Computed values

Task: estimate the a mean-field microkinetic model on RPBE//rev-vdW-DF2 (worse than guessing on published processes) result for thermal ALD of Ru on Ru(0001) from Ru(C6H6)(tmm), then O2, then H2 (doses: 10 Pa for 2 s then 100 Pa for 10 s then 100 Pa for 10 s, with 5 s purges, tmm: trimethylenemethane) (remark: this model missed its lab check; the model has no sink for the precursor's carbon, so any that stays limits growth; etching; that may be false, as this functional puts deposition too far uphill; etching may be this functional's error).
Answer: net Ru growth per cycle at 400 °C -1.1 atoms/nm²